Calculated properties

When the (010) facet of orthorhombic GeSiC [Imm2, no. 44] (5.1 Å thick) is calculated with PBE+D3(BJ), the DOS within ~0.2 eV of E_F is 0.482 states/eV per atom. We ran GGA-PBEsol on the (010) facet of monoclinic Zr4CN3 [C2/m, no. 12] (6.5 Å thick) and found that its DOS within ~0.2 eV of E_F is 0.468 states/eV per atom. We ran GGA-PBE on the (001) facet of orthorhombic MgAg2 intermetallic [Cmcm, no. 63] (11.9 Å thick) and found that its DOS within ~0.2 eV of E_F is 0.332 states/eV per atom. When a (001) surface slab of vanadium(IV) oxide (≈7 Å thick, V → Ti substitution at the outermost V sites) is calculated with LDA, the DOS within ~0.2 eV of E_F is 0.483 states/eV per atom, the spin polarisation near the Fermi level is 48.45 % and the maximum spin magnetic moment on a single atom is 0.869 μ_B. When the (010) facet of orthorhombic WMoGeSi3 [Amm2, no. 38] (4.6 Å thick) is calculated with r²SCAN, the DOS within ~0.2 eV of E_F is 0.570 states/eV per atom. When a (001) surface slab of Fe2NiO3 (iron nickel oxide) (≈13 Å thick, Fe → Cr substitution at the outermost Fe sites) is calculated with GGA-PBEsol, the DOS within ~0.2 eV of E_F is 0.825 states/eV per atom, the spin polarisation near the Fermi level is -6.92 % and the maximum spin magnetic moment on a single atom is 3.570 μ_B. When a (100) surface slab of K2Au3 intermetallic (≈7 Å thick, Au → Ag substitution at the outermost Au sites) is calculated with PBEsol+D3(BJ) (remark: doubtful), the DOS within ~0.2 eV of E_F is 0.306 states/eV per atom. When the (100) surface of WMo [C2/m] (4.4 Å film) is calculated with r2SCAN+SOC, the DOS within ~0.2 eV of E_F is 0.957 states/eV per atom. When the (101) surface of Mo2Co [I4/mcm] (5.5 Å film) is calculated with GGA-PBE, the DOS within ~0.2 eV of E_F is 1.346 states/eV per atom. We ran LDA (VWN) on the (0001) facet of gray antimony (Sb) (11.1 Å thick) (remark: doubtful) and found that its DOS within ~0.2 eV of E_F is 0.078 states/eV per atom. When trigonal In2GaAs2Sb [P3m1, no. 156] is calculated with GGA-PBEsol, the DOS within ~0.2 eV of E_F is 0.065 states/eV per atom. We ran LDA on the (110) facet of CaF2-type cobalt disilicide (9.4 Å thick) and found that its DOS within ~0.2 eV of E_F is 0.555 states/eV per atom. We ran GGA-PBE on the (110) facet of tetragonal Ni2Au3Al3 intermetallic [P4mm, no. 99] (6.9 Å thick) and found that its DOS within ~0.2 eV of E_F is 0.467 states/eV per atom. We ran GGA-PBEsol on cubic Co3Cu intermetallic [Pm-3m, no. 221] and found that its DOS within ~0.2 eV of E_F is 1.134 states/eV per atom, its average electron speed at the Fermi level is 2.843 10⁵ m/s, its spin polarisation near the Fermi level is -74.08 % and its maximum spin magnetic moment on a single atom is 1.730 μ_B. We ran GGA-PBEsol on the (101) facet of CuAl2-type iron hemiboride (6.4 Å thick) and found that its DOS within ~0.2 eV of E_F is 0.830 states/eV per atom, its spin polarisation near the Fermi level is -34.36 % and its maximum spin magnetic moment on a single atom is 2.464 μ_B. When the (001) facet of alpha-elemental iron (12.7 Å thick) is calculated with GGA-PBEsol, the DOS within ~0.2 eV of E_F is 1.178 states/eV per atom, the spin polarisation near the Fermi level is -1.70 % and the maximum spin magnetic moment on a single atom is 2.836 μ_B. When the (001) facet of rock salt hafnium monocarbide [Fm-3m, no. 225] (13.8 Å thick) is calculated with GGA-PBEsol, the DOS within ~0.2 eV of E_F is 0.128 states/eV per atom. We ran GGA-PBE on the (100) facet of monoclinic Au3CuSn4 intermetallic [C2/m, no. 12] (5.5 Å thick) and found that its DOS within ~0.2 eV of E_F is 0.467 states/eV per atom. When the (10-10) facet of 211 MAX phase Nb2AlC (13.5 Å thick) is calculated with GGA-PBEsol, the DOS within ~0.2 eV of E_F is 0.538 states/eV per atom. When tetragonal Ag2NiSn intermetallic [P4/nmm, no. 129] is calculated with GGA-PBEsol, the DOS within ~0.2 eV of E_F is 0.416 states/eV per atom. When the (111) surface of LuIn3 [Pm-3m] (5.2 Å film) is calculated with SCAN (remark: doubtful), the DOS within ~0.2 eV of E_F is 0.741 states/eV per atom. We ran r²SCAN on fluorite-type LaH2 [Fm-3m] and found that its DOS within ~0.2 eV of E_F is 0.294 states/eV per atom and its average electron speed at the Fermi level is 5.472 10⁵ m/s. We ran GGA-PBEsol on the (110) facet of tetragonal cadmium metal [I4/mmm, no. 139] (13.6 Å thick) and found that its DOS within ~0.2 eV of E_F is 0.300 states/eV per atom. We ran LDA on the (100) surface of Fe2SeTe [Pmmn] (5.8 Å film) and found that its DOS within ~0.2 eV of E_F is 1.129 states/eV per atom, its spin polarisation near the Fermi level is -46.03 % and its maximum spin magnetic moment on a single atom is 1.468 μ_B.